Calculated properties

the Σ41 (910)[001] symmetric tilt grain boundary in fcc Ir; PBEsol + SOC + Landauer transport (remark: the same calculation in r2SCAN missed its lab check); ASR (area-specific resistance): 0.408 fΩ m²; average reflection probability R: 44.0 %; Landauer conductance per unit area: 1.080 ×10¹⁵ S/m²
gaseous V(O)H3, name: trihydridooxovanadium; B2GP-PLYP-D3(BJ)//ωB97X-D3(BJ) (remark: not checked against measurements; spin-contaminated); IE_v: 12.08 eV
amorphous SiO₂ after drying, with exposed, strained Si and a free OH coverage of 1.4 per nm², reaction [C6H6N]* + Ru(tmm)(CO)3 → [C6H6N]Ru(tmm)(CO)2* + CO (Ru(tmm)(CO)3 = tricarbonyl(trimethylenemethane)ruthenium) at a full inhibitor layer of aniline (bound by aniline → C6H6N* + H*; 1.4 per nm²), less one molecule per cell,, supercell area of 1.45 nm²; HSE06-D3(BJ)//r²SCAN+rVV10 (remark: not checked against measurements; one patch of a glass that a learned potential made; the slab has a lower form); ΔE_rxn (separated reactants → adsorbed products): 1.17 eV
amorphous Al₂O₃ with 7.2 OH/nm², tetrakis(ethylmethylamido)hafnium adsorbed, supercell area of 2.22 nm²; transition-state theory on r²SCAN+rVV10 (remark: not checked against measurements; includes a surface proton's move; one patch of a glass that a learned potential made; the slab has a lower form); activation energy of non-dissociative desorption at 250 °C (Arrhenius): 1.51 eV; log10 A (s⁻¹), molecular desorption, 250 °C: 22.4; log10[k_des,mol (s⁻¹)] at 150 °C: 4.4; log10[k_des,mol (s⁻¹)] at 250 °C: 7.9; log10[k_des,mol (s⁻¹)] at 350 °C: 10.2; log10[k_des,mol (s⁻¹)] at 450 °C: 11.8
clean Si(001)-2×1, band of the antisymmetric P-H stretch of PH2 bonded to Ge (one mode per cell) at the reacting site after the step PH3(g) → PH2* + H* (at the two atoms of one dimer (bare Ge and bare Ge)), 2.4 nm² cell; r²SCAN+rVV10 (remark: the product may have lower forms); harmonic vibrational frequency: 2359 cm-1; Morse-corrected vibrational frequency: 2266 cm-1; harmonic frequency of the deuterated isotopologue (D replacing H): 1695 cm-1
clean (111) surface of bixbyite In₂O₃, reaction InCl3(THF)* + 3 H* (on O) → In vacancy holding 3 H + InCl3(THF)(g) at a top In atom (originally bonded to 5 O), cell area 1.78 nm²; r²SCAN+rVV10 (remark: not checked against measurements; a state may be metastable; the last uptake includes an O atom's return to its site); desorption energy (E_des) of the etch product: 2.82 eV
amorphous InGaZnO₄ generated with a cooling rate of 3 K/ps, O atom (bonded to 2 In and 2 Zn; 3.53 Å from the defect) at an O vacancy (charge +2; the missing O was bonded to 1 In and 2 Ga; nearest metals Ga at 2.4 Å, Zn at 2.7 Å, Ga at 2.7 Å, In at 2.8 Å and Zn at 2.8 Å); HSE06 on r²SCAN geometries (remark: such values missed their lab check; a learned potential made the glass); ¹⁷O quadrupole coupling constant (C_Q): 2.30 MHz
O vacancy near the nitrided SiO₂/4H-SiC interface (polar faces), 0.9 Å into the amorphous SiO2 from interface 1, the Si face, (0001), of 4H-SiC against nitrided SiO2; DFT (r2SCAN) (remark: one site in one model; a metastable level in HSE06; the same calculation in HSE06 missed its lab check); trap energy E_T − E_V for the +2/+1 transition, with E_V of 4H-SiC: 0.01 eV
elementary step CH₃CH₂CH* → CH₃CH₂C* + H* at the Co/Si-terminated (100) surface of CoSi; harmonic transition-state theory on r²SCAN+rVV10//rev-vdW-DF2 (remark: the same calculation in rev-vdW-DF2 missed its lab check on barriers; the slab's lower magnetic state isn't used); log10 of the forward rate constant in s⁻¹ at 200 °C: 6.6; log10 of the forward rate constant in s⁻¹ at 300 °C: 7.8; log10 of the forward rate constant in s⁻¹ at 400 °C: 8.6; log10 of the reverse reaction rate per site in s⁻¹ at unit coverages and 300 °C: 8.7
one B atom filling a monovacancy 1.8 Å beneath the Cu(100) surface; BEEF-vdW on rescaled rev-vdW-DF2 geometries (remark: the same calculation in rev-vdW-DF2 missed its lab check on pure metals); substitutional impurity formation energy (μ_B set by gaseous BH₃ minus 3/2 H₂, μ_Cu by bulk solid Cu): 0.77 eV; E_segr from a like site at 5.4 Å depth to this site (negative if exothermic): -0.26 eV
polar Pca2₁ phase of Hf₀.₅Zr₀.₅O₂ with 3.12 cat.% Ca and compensating vacancies on 1.56% of O sites, film orientation (111), -1% biaxial strain, Zr₁₆Hf₁₅CaO₆₃ simulation cell, one quasi-random structure; r²SCAN+rVV10; average Bader charge of Ca: 1.58 e; average Bader charge of Hf: 2.72 e; average Bader charge of Zr: 2.69 e; average Bader charge of O: -1.36 e
gas-phase dissociation GeH2(py) → GeH2 + pyridine, py: pyridine; B2GP-PLYP-D3(BJ)//ωB97X-D3(BJ) (remark: not checked against measurements); bond dissociation energy at 0 K: 1.12 eV
second saddle point on the pathway for aqueous-phase Si–N cleavage by HF in a Si(NHSiH₃)(NH₂)₂–NHSiH₃ cluster representing silicon nitride, 3 further explicit waters, etchant at 1 mol/L, associative path; at this point: 2 H transfers; B3LYP-D4/C-PCM; length of the Si–N bond to the leaving group: 1.864 Å; absolute value of the imaginary frequency: 894 cm-1
CH₃NCH* dissociation into CH₃NC* + H* on ScSi(010) (Sc/Si termination, c < a < b setting); r²SCAN+rVV10//rev-vdW-DF2 (remark: not checked against measurements); reaction energy for separately adsorbed reactants and products: -0.01 eV
hydroxylated monoclinic HfO2(-111), with 2.3 terminal OH and 2.3 bridging OH per nm², surface Hf atom (bonded to 6 O, and to O of the adsorbate; 1.8 Å below the adsorbate-free surface's top heavy atom; one of 2 alike) beside reacted acetic acid (split into C2H3O2 (on Hf) and H (on O)), coverage 0.76 per nm²; HSE06 ΔSCF on r²SCAN+rVV10 geometries (remark: its lab check passed, but had no case like this; other products may be lower; less sure for a transition metal in a compound); E_B(Hf 4f7/2) − E_B(substrate Hf 4f7/2): 0.14 eV
tantalum nitride (P6̄m2, No. 187), Al impurity, chemical-potential range limited by precipitation of the pure elements or by vacancies forming spontaneously, without other compounds as competing phases; optB86b-vdW on r²SCAN geometries (remark: not checked against measurements); equilibrium activation energy for diffusion by the interstitial mechanism, relative to its most stable site (Ta-rich limit): 9.41 eV; equilibrium activation energy for diffusion by the interstitial mechanism, relative to its most stable site (N-rich limit): 12.08 eV